Calculated properties

Formula; Symmetry; Case; Theory; Remark; Result; expt.
Sc3AlN4; R-3m; +0.75% biaxial strain in the (10-10) plane; DFT-PBE; -; volume 10.9 Å³ per atom; -
InGaAl2S6; R3; -; SevenNet-l3i5 (machine-learned potential); -; lowest optical phonon at the zone centre (negative if imaginary) 79.68 cm⁻¹; -
InAlP2; P-4m2; -; LDA (VWN); -; hole mass (harmonic mean over directions) 0.221 m_e; -
cubic perovskite RbMnF3; Pm-3m; on the lattice of RbVF3; DFT-PBEsol; -; magnetic moment 0.00 μB per atom; -
MnNiP; P-62m; (0001) plane strained biaxially by +3%; DFT (LDA); -; magnetic moment 0.72 μB per atom; -
Y3AlN4; C2/m; -; DFT-PBE; -; "density 5.443 g/cm³; mean distance to the nearest neighbour 2.305 Å; lattice constant a 11.05 Å; lattice constant b 3.333 Å; lattice constant c 5.861 Å; β of the conventional cell 98.82 °"; -
akimotoite (magnesium metasilicate); R-3; (0001) plane strained biaxially by +3%, remaining dimensions unchanged; HSE06@PBE; -; calculated band gap 7.17 eV; unstrained MgSiO3 (enstatite, Pbca): band gap 8.8 eV (300 K, normal-incidence specular reflectance)
NaAg4Br5; C2/m; (001) plane strained biaxially by +2.4%; WC; doubtful: it relaxed to a cell whose proportions differ from the given one's by over 8%; electron effective mass 0.20 electron masses; -